Crystal	Space group	Functional	Theoretical blueshift of the absorption onset from the bandgap [eV]	Direct absorption edge (α = 10 μm⁻¹) [eV]	Direct absorption coefficient at 589 nm [per μm]	Theoretical maximum power conversion efficiency of a 0.5 μm thick solar cell from direct absorption [%]
C₃₂H₃₀O₈S₂	P1̄	r2SCAN+rVV10 shifted to the HSE06 gap	0.01	3.26	0.00	23.4